Simulation summary

According to r²SCAN, orthorhombic CaTaN<sub>2</sub> (Pnma) has a total magnetic moment per atom of 0.00 μB per atom.
At the r²SCAN level, rhombohedral ZnAl (R-3m) shows a total magnetic moment per atom of 0.00 μB per atom.
According to r2SCAN+rVV10, Cs3Ga2SiAsTe5 (P-1) has a total magnetic moment per atom of 0.00 μB per atom.
At the r2SCAN+rVV10 level, rhombohedral CaCdSe<sub>2</sub> (R-3m) shows a total magnetic moment per atom of 0.00 μB per atom.
At the r²SCAN level, Al3C4 (P63/mmc) shows a total magnetic moment per atom of 0.00 μB per atom.
According to r²SCAN, Ta3W14In2Se (Amm2) has a total magnetic moment per atom of 0.00 μB per atom.
According to HSE06, tetragonal SrCaTiGeO<sub>6</sub> (I-4) has a total magnetic moment per atom of 0.00 μB per atom.
According to r2SCAN+rVV10, delta-CaTeO<sub>3</sub> has a total magnetic moment per atom of 0.00 μB per atom.
At the r²SCAN level, tetragonal Ca<sub>2</sub>SnTe<sub>3</sub> (I4/mmm) shows a total magnetic moment per atom of 0.00 μB per atom.
According to r2SCAN+U, tetragonal K<sub>3</sub>BaMn<sub>2</sub>Al<sub>2</sub>O<sub>8</sub> (P-4) has a total magnetic moment per atom of 0.00 μB per atom.
According to r²SCAN, LiCe2Os3 (C2/m) (remark: the magnetic order is undecided) has a total magnetic moment per atom of 0.17 μB per atom.
According to r2SCAN+rVV10, orthorhombic WMoS<sub>4</sub> (Pmma) has a total magnetic moment per atom of 0.00 μB per atom.
At the r²SCAN level, Zr4TiN (C2/c) shows a total magnetic moment per atom of 0.00 μB per atom.
At the r²SCAN level, CaHg5Zn2S8 (P-42m) shows a total magnetic moment per atom of 0.00 μB per atom.
At the r²SCAN level, triclinic Rb<sub>2</sub>SnNb<sub>4</sub>B<sub>8</sub>O<sub>24</sub> (P1) shows a total magnetic moment per atom of 0.00 μB per atom.
According to r²SCAN, monoclinic Sr<sub>5</sub>Nb<sub>2</sub>O<sub>10</sub> (C2) has a total magnetic moment per atom of 0.00 μB per atom.
At the r²SCAN level, Mg2IrCu3 (P63/mmc) shows a total magnetic moment per atom of 0.00 μB per atom.
At the r2SCAN+rVV10 level, hexagonal Ga<sub>5</sub>O<sub>6</sub>N (P6<sub>3</sub>mc) shows a total magnetic moment per atom of 0.00 μB per atom.
At the r2SCAN+rVV10 level, hexagonal Rb<sub>3</sub>Ta<sub>3</sub>W<sub>13</sub>S<sub>32</sub> (P-6) shows a total magnetic moment per atom of 0.00 μB per atom.
According to r²SCAN, orthorhombic YPd<sub>3</sub>Ag<sub>2</sub>Hg (Cmmm) has a total magnetic moment per atom of 0.00 μB per atom.
According to r²SCAN, rhombohedral Sc<sub>6</sub>Zr<sub>2</sub>WC<sub>8</sub> (R-3) has a total magnetic moment per atom of 0.00 μB per atom.
At the r²SCAN level, hexagonal AgAsO<sub>3</sub> (P6<sub>3</sub>22) shows a total magnetic moment per atom of 0.00 μB per atom.
At the PBEsol level, rhombohedral Hf<sub>6</sub>Pt<sub>7</sub>Ge<sub>3</sub>As<sub>4</sub> (R3) shows a total magnetic moment per atom of 0.00 μB per atom.
At the r2SCAN+rVV10 level, skutterudite CoAs<sub>3</sub> shows a total magnetic moment per atom of 0.00 μB per atom.
At the r2SCAN+rVV10 level, rhombohedral Fe<sub>2</sub>(SO<sub>4</sub>)<sub>3</sub> shows a total magnetic moment per atom of 0.00 μB per atom.
According to r2SCAN+U, monoclinic SrMn(PO<sub>4</sub>)<sub>2</sub> (C2/m) has a total magnetic moment per atom of 0.00 μB per atom.
At the r²SCAN level, hexagonal Ca<sub>3</sub>Ho<sub>3</sub>MnBi<sub>2</sub> (P-62m) (remark: 4f moments left out) shows a total magnetic moment per atom of 0.16 μB per atom.
At the r2SCAN+rVV10 level, monoclinic La<sub>2</sub>MgSiN<sub>4</sub> (P2<sub>1</sub>/m) shows a total magnetic moment per atom of 0.00 μB per atom.
At the r²SCAN level, hexagonal WO<sub>3</sub> (P6mm) shows a total magnetic moment per atom of 0.00 μB per atom.
According to r2SCAN+rVV10, cubic Ba<sub>2</sub>La<sub>2</sub>Bi<sub>3</sub> (P2<sub>1</sub>3) has a total magnetic moment per atom of 0.13 μB per atom.
At the r²SCAN level, cubic Na<sub>3</sub>Al<sub>2</sub>V<sub>3</sub>O<sub>12</sub> (Ia-3d) shows a total magnetic moment per atom of 0.00 μB per atom.
At the r²SCAN level, tetragonal MgCuGa<sub>2</sub> (P4/mmm) shows a total magnetic moment per atom of 0.00 μB per atom.